Calculated properties

Formula & Symmetry & Method & Remark & Density of states within about 0.2 eV of the Fermi level [states/eV per atom] \\
\hline
BaTeSe$_{2}$ & P4mm & GGA-PBEsol & doubtful: the k-mesh, or the interpolation on it, may be too coarse & 0.025 \\